[ωB97M-V//ωB97X-D3(BJ)] gaseous GaMe2(NiPr2), name: (diisopropylamido)dimethylgallium (remark: the ion is at best metastable): share of the extra electron's orbital in the relaxed anion that lies outside the free atoms' occupied shells = 12 %, root-mean-square radius of the extra electron's orbital in the relaxed anion = 2.5 Å
[ωB97M-V//ωB97X-D3(BJ)] gaseous Ru(CO)2(PMe3), name: dicarbonyl(trimethylphosphine)ruthenium: share of the extra electron's orbital in the relaxed anion that lies outside the free atoms' occupied shells = 8 %, root-mean-square radius of the extra electron's orbital in the relaxed anion = 2.1 Å
[ωB97M-V//ωB97X-D3(BJ)] gaseous AlMe2(NHtBu), name: (tert-butylamido)dimethylaluminium (remark: the ion is at best metastable): share of the extra electron's orbital in the relaxed anion that lies outside the free atoms' occupied shells = 24 %, root-mean-square radius of the extra electron's orbital in the relaxed anion = 2.9 Å
[ωB97M-V//ωB97X-D3(BJ)] gaseous AlCl3(AsH3), name: (arsine)trichloroaluminium: share of the extra electron's orbital in the relaxed anion that lies outside the free atoms' occupied shells = 10 %, root-mean-square radius of the extra electron's orbital in the relaxed anion = 2.4 Å
[ωB97M-V//ωB97X-D3(BJ)] gaseous SnMe3F, name: fluorotrimethyltin (remark: the ion is at best metastable): share of the extra electron's orbital in the relaxed anion that lies outside the free atoms' occupied shells = 5 %, root-mean-square radius of the extra electron's orbital in the relaxed anion = 2.1 Å
[ωB97M-V//ωB97X-D3(BJ)] gaseous SnMe3(NHtBu), name: (tert-butylamido)trimethyltin (remark: the ion is at best metastable): share of the extra electron's orbital in the relaxed anion that lies outside the free atoms' occupied shells = 7 %, root-mean-square radius of the extra electron's orbital in the relaxed anion = 2.5 Å
[ωB97M-V//ωB97X-D3(BJ)] gaseous Ru(CO)2(N2), name: dicarbonyl(dinitrogen)ruthenium: share of the extra electron's orbital in the relaxed anion that lies outside the free atoms' occupied shells = 12 %, root-mean-square radius of the extra electron's orbital in the relaxed anion = 2.1 Å
[ωB97M-V//ωB97X-D3(BJ)] gaseous GaMe2(OiPr), name: isopropoxodimethylgallium: share of the extra electron's orbital in the relaxed anion that lies outside the free atoms' occupied shells = 12 %, root-mean-square radius of the extra electron's orbital in the relaxed anion = 2.3 Å